Computed values

Formula, Symmetry, System, Theory, Remark, Result
an adlayer of atomic I on Si-terminated NiSi2(111), -, 1.15 nm² cell, harmonic free energies on optB88-vdW//rev-vdW-DF2, "not checked against measurements; rough, and ignores reactions; a lower bound, as no denser layer was counted", "thermodynamic equilibrium coverage (T = 200 °C, p = 10 Pa I2) 7.8 per nm²; thermodynamic equilibrium coverage (T = 300 °C, p = 10 Pa I2) 7.8 per nm²"
amorphous Ga-Zn-O with Ga:Zn = 2:1, -, "O atom (bonded to 1 Ga and 2 Zn at 1.83 to 1.93 Å), defect-free, quenched sample 2", HSE06 on r²SCAN geometries, such values missed their lab check; a learned potential made the glass, ¹⁷O quadrupole coupling constant (C_Q) 5.99 MHz
zinc-blende SiGe, F-43m, "hydrogen interstitial neighboring a vacant silicon site (H_i–Va_Si), an ordered alloy, charge -1, spin 1, about C3v symmetry, nucleus: Si with 4 Ge at 2.40 Å, 6.14 Å from the atom with the most spin, mean of 3 alike", DD-PBE0 on HSE06 geometries, -, atomic spin population (Voronoi partitioning) 0.012 electrons
beta-Ga2O3, C2/m, "Si on Ga's site next to interstitial O, charge 0, spin 1/2, on the Ga site with 4 O at a mean 1.84 Å, about C1 symmetry, nucleus: O with 1 Si at 1.70 Å, part of the defect and with the most spin", PBEsol on HSE06 geometries, this charge is never the stable one, Fermi contact hyperfine coupling a_iso of ¹⁷O -24.8 MHz; electron–nuclear dipolar coupling constant T for ¹⁷O (A∥ = A_iso + 2T) -96.1 MHz; e²qQ/h for ¹⁷O -7.02 MHz; atomic spin population (Voronoi partitioning) 0.571 electrons